compound	space group	method	remark	ΔE_mix vs. Fm-3m AuIn₂ and Fm-3m CuIn₂ [meV atom⁻¹]
Cu-Au-In compound Cu₃AuIn₈	Pm-3m, cubic	PBEsol	doubtful	-0.376